Calculated properties

* NbVW2Ge4Si4 in Pmmm, 1 + 1 superlattice: GGA-PBE mean bond length at the Nb site for 10-fold coordination 2.704 Å